Within B2GP-PLYP-D3(BJ)//ωB97X-D3(BJ), the gas-phase DEA channel TeCl(NCO) + e⁻ → TeCl⁻ + NCO (remark: not checked against measurements) is found to have a thermodynamic threshold energy at 0 K of 0.30 eV.
one yttrium atom on an unsupported, defect-free monolayer of 1T-SnS₂ (adsorbed state, 48-atom supercell of the sheet) was studied in r2SCAN+rVV10 (remark: the spin state depends on the k-mesh), where its ε_HOMO relative to E_vac on the atom's side equals -4.56 eV and its absolute LUMO level on the vacuum scale, atom side equals -4.47 eV.
Within r2SCAN + SOC + Boltzmann transport with a constant relaxation time, HfSb [Cmcm] (r2SCAN structure, axes a < b < c) (remark: the same calculation in r2SCAN missed its lab check on Hall coefficients for a constant mean free path; the mean Hall coefficient's sign depends on the scattering that is assumed) is found to have a weak-field ordinary Hall coefficient at 295 K with the magnetic field along the a axis of -2.61 ×10⁻¹⁰ m³/C, a weak-field ordinary Hall coefficient at 295 K with the magnetic field along the b axis of 4.90 ×10⁻¹⁰ m³/C, a weak-field ordinary Hall constant at 295 K for a c-axis field (positive if hole-like) of -4.18 ×10⁻¹⁰ m³/C and a direction-averaged ordinary low-field Hall coefficient RH at 295 K (negative for electrons) of -0.628 ×10⁻¹⁰ m³/C.
Within ωB97M-V//PBE0-D3(BJ), the gas-phase reaction Al(OiPr)3 + H2O → Al(OH)(OiPr)2 + iPrOH (remark: not checked against measurements; the saddle lies below the separated products; the reactants first form a complex; the barrier from the reactants' complex may be much higher) is found to have a ΔH‡ (298 K), one step, relative to separated reactants of -60.4 kJ mol⁻¹, a one-step free-energy barrier at T = 298 K and p = 1 bar, measured from the isolated reactants of -16 kJ mol⁻¹, a one-step free-energy barrier at T = 500 K and p = 1 bar, measured from the isolated reactants of 15 kJ mol⁻¹ and a one-step free-energy barrier at T = 700 K and p = 1 bar, measured from the isolated reactants of 45 kJ mol⁻¹.
Within r2SCAN on r2SCAN+rVV10 geometries, a surface Al atom (bonded to 8 Ni and 6 Al; 2.1 Å below the surface's top heavy atom; one of 8 alike) of pristine NiAl(110) is found to have an Al Bader charge (ground state) of 1.92 e and a Bader charge on Al in the core-hole state, including the charge of the hole of 0.10 e.
Within HSE06 ΔSCF on r2SCAN geometries, a hydrogen–arsenic defect pair (Hᵢ–As_N) in wurtzite GaN [No. 186] (charge -1, atom: Ga with 1 H at 1.61 Å, 3 N at 1.99 to 2.00 Å and 1 As at 2.30 Å, 1.6 Å from the defect) (remark: such values missed their lab check, which had only other elements) is found to have a Ga 2p BE shift vs. pristine crystal of -1.12 eV.
Within HSE06, Zr_W+V_S defect complex in free-standing 2H-WS₂ single layer (remark: not checked against measurements) is found to have a formation energy when neutral (from hcp Zr, bcc W and α-S) of 2.40 eV.
Within HISS, a vacancy–fluorine defect pair (V_O–F_O) in monoclinic HfO₂ (O sites: CN = 3 to Hf, d_avg = 2.08 Å, and CN = 3 to Hf, d_avg = 2.08 Å, M = 1 μB (q = +2), 0 μB (q = +1), metastable at q = +1) (remark: the pair isn't bound at some charges; such barriers missed their lab check, and real ones can be far lower) is found to have a height of the crossing point above the initial-state minimum in the configuration coordinate diagram, electron capture at q = +2 of 0.24 eV and a Marcus barrier height for electron trapping at the defect with charge +2 of 0.17 eV.
A hydrogen–silicon defect pair (Hᵢ–Si_Ga) in CuAu-I ordered InGaAs₂ (atomically ordered alloy, global-minimum geometry for each charge state q) was studied in r2SCAN (remark: not checked against measurements), where its lowest eigenvalue of the elastic dipole tensor in charge state 0 (positive for lattice expansion) equals -1.1 eV, its second-largest principal component of the elastic dipole tensor for charge state 0 (positive if the defect expands the lattice) equals -0.2 eV and its largest eigenvalue of the defect force-dipole tensor at charge 0 (positive when the defect expands the lattice) equals 0.8 eV.
A Hf atom (bonded to 4 Br, and to N of the surface) of intact adsorbed HfBr4 on (0001) face of beta-Si₃N₄ bearing 6.0 NH₂ and 6.0 NH species per square nanometre (adsorption density 0.67 nm⁻²) was studied in HSE06 ΔSCF on r2SCAN+rVV10 geometries (remark: not checked against measurements; less sure, as electrons probably drifted into a level that the hole pulls down; less sure for a transition metal in a compound), where its ΔBE(Hf 4f7/2) vs. gas-phase HfBr₄ (reference Hf bonded to 4 Br) equals -2.50 eV.
ring-C6 adsorbed on Ni-terminated δ-Ni2Si(100) (axes b < a < c) (ring-C6: a ring of bare carbon atoms) was studied in rev-vdW-DF2, where its nearest-neighbour C_ads–Si_surf distance equals 1.95 angstrom, its nearest-neighbour C_ads–Ni_surf distance equals 1.92 angstrom and its largest C-C bond length inside the adsorbate equals 1.54 angstrom.
Phosphorus on the aluminum site in alpha-Al₂O₃ (total magnetic moment 0 μB for q = +2 and 1 μB for q = +1) was studied in DD-r2SCAN (remark: one charge is never the lowest (negative U); the carrier changes its orbital on the way; such barriers missed their lab check, and real ones can be far lower), where its Marcus barrier height for electron trapping at the defect with charge +2 equals 0.06 eV, its classical hole-capture energy barrier from the crossing of the configuration-coordinate curves, initial charge +1 equals 1.83 eV and its Marcus barrier height for hole trapping at the defect with charge +1 equals 0.69 eV.
hexagonal BaZnSi [No. 194] (at the r2SCAN equilibrium geometry) was studied in HSE06, where its mean Fermi velocity vF equals 5.33 ×10⁵ m/s.
Within rev-vdW-DF2, Al(N(CH₃)₂)F₂ fragment on the aluminum/Rh-terminated RhAl(110) surface (remark: this method missed its lab check on binding energies) is found to have a harmonic-oscillator adsorption free energy at 10 Pa, 200 °C of -0.99 eV, a harmonic-oscillator adsorption free energy at 10 Pa, 300 °C of -0.70 eV and a harmonic-oscillator adsorption free energy at 10 Pa, 400 °C of -0.42 eV.
Within r2SCAN, an O atom (bonded to 2 In and 1 Zn; 3.12 Å from the defect) at interstitial H (charge -1; as a hydroxyl; nearest metals In at 2.5 Å, In at 2.7 Å, Ga at 2.8 Å, In at 2.8 Å and In at 2.9 Å) in amorphous In-Ga-Zn-O (In:Ga:Zn = 2:2:1) (remark: such values missed their lab check; a learned potential made the glass; metals trap two of the electrons, and in HSE06 such forms are almost never as stable as charge +1) is found to have a ¹⁷O QCC (C_Q) of 5.89 MHz and an asymmetry parameter of the nuclear quadrupole interaction of 0.22.
Within r2SCAN ΔSCF on HSE06 geometries, a Si atom (bonded to 4 Si at 2.31 to 2.54 Å; 2.5 Å from the defect's centre; 1.6 Å into the Si from the interface) at interstitial H (charge -1; 0.6 Å into the amorphous SiO2 from the interface) in a stack of SiO₂/Si(111) stack (remark: atoms' shifts narrowly missed their lab check; one small model of the interface; the frozen core made Si's shifts 12% too large in test molecules) is found to have a Si 2p core-level shift relative to the same atom in the defect-free structure of -1.23 eV.